DFT results

PBEsol run on ZrNiH3 (space group Cmcm), r2SCAN structure, axes a < c < b finished: specific Sharvin conductance, (111) plane = 0.563 ×10¹⁵ S/m²